Computed values

Li₂PtS₃ in No. 162 by r2SCANh -> formation enthalpy -0.95 eV per atom
ThB in Cmcm by r2SCAN meta-GGA -> formation enthalpy -0.34 eV per atom